Simulation summary

At the r²SCAN level, an O atom (bonded to 2 Ga and 2 Zn; 2.79 Å from the defect) at interstitial H (charge -1; as H on metal; nearest metals Ga at 1.6 Å, Ga at 2.5 Å, Zn at 2.7 Å, Ga at 2.8 Å and Zn at 3.0 Å) in amorphous Ga-Zn oxide (Ga:Zn = 1:1) (remark: not checked against measurements; a learned potential made the glass; usually not the lowest form at this charge; includes a lasting rearrangement of the glass; without the cell's charged background, about 0.2 eV higher per unit of positive charge; with the core hole its sign may differ) shows an O 1s binding energy shift in the initial-state approximation, relative to the O mean in the pristine film of 0.27 eV and an initial-state ΔBE(O 1s) vs. the same atom without the defect of 0.26 eV.
According to r²SCAN, an O atom (bonded to 2 Ga; 3.14 Å from the defect) at interstitial H (charge -1; as a hydroxyl; nearest metals Ga at 2.4 Å, In at 2.7 Å, Ga at 2.8 Å, Ga at 3.1 Å and Ga at 3.2 Å) in amorphous In-Ga oxide (In:Ga = 1:2) (remark: not checked against measurements; a learned potential made the glass; metals trap two of the electrons, and in HSE06 such forms are almost never as stable as charge +1; includes a lasting rearrangement of the glass; without the cell's charged background, about 0.2 eV higher per unit of positive charge; with the core hole its sign may differ) has an O 1s binding energy shift in the initial-state approximation, relative to the O mean in the pristine film of -0.94 eV and an initial-state ΔBE(O 1s) vs. the same atom without the defect of -0.12 eV.
According to r²SCAN, an O atom (bonded to 3 In and 1 Zn; 3.10 Å from the defect) at an O vacancy (charge +2; the missing O was bonded to 2 In and 1 Ga; nearest metals Ga at 1.3 Å, In at 2.4 Å, In at 2.5 Å, Zn at 2.9 Å and In at 3.3 Å) in amorphous InGaZnO_x (In/Ga/Zn molar ratio 10/1/1) (remark: not checked against measurements; a learned potential made the glass; includes a lasting rearrangement of the glass; without the cell's charged background, about 0.2 eV higher per unit of positive charge; with the core hole its sign may differ) has an O 1s binding energy shift in the initial-state approximation, relative to the O mean in the pristine film of 0.04 eV and an initial-state ΔBE(O 1s) vs. the same atom without the defect of 0.21 eV.
At the r²SCAN level, an O atom (bonded to 3 In and 1 Ga; 3.65 Å from the defect) at interstitial H (charge +1; as a hydroxyl; nearest metals In at 2.5 Å, Ga at 2.6 Å, In at 2.6 Å, Ga at 2.8 Å and In at 2.8 Å) in amorphous In-Ga oxide (In:Ga = 2:1) (remark: not checked against measurements; a learned potential made the glass; without the cell's charged background, about 0.2 eV higher per unit of positive charge; with the core hole its sign may differ) shows an O 1s binding energy shift in the initial-state approximation, relative to the O mean in the pristine film of 0.55 eV and an initial-state ΔBE(O 1s) vs. the same atom without the defect of 0.39 eV.
At the r²SCAN level, an O atom (bonded to 1 Ga and 2 Zn; 3.19 Å from the defect) at interstitial H (charge -1; as a hydroxyl; nearest metals In at 2.4 Å, Zn at 2.4 Å, In at 2.5 Å, Ga at 2.6 Å and In at 3.1 Å) in amorphous InGaZnO_x (In/Ga/Zn molar ratio 3/2/1) (remark: not checked against measurements; a learned potential made the glass; metals trap two of the electrons, and in HSE06 such forms are almost never as stable as charge +1; without the cell's charged background, about 0.2 eV higher per unit of positive charge; with the core hole its sign may differ) shows an O 1s binding energy shift in the initial-state approximation, relative to the O mean in the pristine film of -0.17 eV and an initial-state ΔBE(O 1s) vs. the same atom without the defect of 0.11 eV.
According to r²SCAN, an O atom (bonded to 4 In; 3.84 Å from the defect) at an O vacancy (charge +2; the missing O was bonded to 4 In; nearest metals In at 2.3 Å, In at 2.5 Å, In at 2.5 Å, In at 2.7 Å and In at 3.7 Å) in In2O3 in the amorphous phase (remark: not checked against measurements; a learned potential made the glass; without the cell's charged background, about 0.2 eV higher per unit of positive charge; with the core hole its sign may differ) has an O 1s binding energy shift in the initial-state approximation, relative to the O mean in the pristine film of 0.25 eV and an initial-state ΔBE(O 1s) vs. the same atom without the defect of -0.05 eV.
According to r²SCAN, an O atom (bonded to 3 Ga; 3.33 Å from the defect) at an O vacancy holding one H (charge +1; as H on metal; the missing O was bonded to 3 Ga; nearest metals Ga at 1.8 Å, Ga at 1.9 Å, Ga at 2.2 Å, Ga at 3.6 Å and Ga at 3.8 Å) in amorphous In-Ga oxide (In:Ga = 1:5) (remark: not checked against measurements; a learned potential made the glass; without the cell's charged background, about 0.2 eV higher per unit of positive charge; with the core hole its sign may differ) has an O 1s binding energy shift in the initial-state approximation, relative to the O mean in the pristine film of 0.32 eV and an initial-state ΔBE(O 1s) vs. the same atom without the defect of 0.04 eV.
According to r²SCAN, an O atom (bonded to 4 Zn; 2.74 Å from the defect) at an O vacancy holding one H (charge -1; as H on metal; the missing O was bonded to 4 Zn; nearest metals Zn at 1.6 Å, Zn at 1.8 Å, Zn at 1.8 Å, Zn at 2.5 Å and Zn at 3.4 Å) in amorphous Ga-Zn oxide (Ga:Zn = 1:5) (remark: not checked against measurements; a learned potential made the glass; metals trap two of the electrons, and in HSE06 such forms are almost never as stable as charge +1; without the cell's charged background, about 0.2 eV higher per unit of positive charge; with the core hole its sign may differ) has an O 1s binding energy shift in the initial-state approximation, relative to the O mean in the pristine film of -0.10 eV and an initial-state ΔBE(O 1s) vs. the same atom without the defect of -0.25 eV.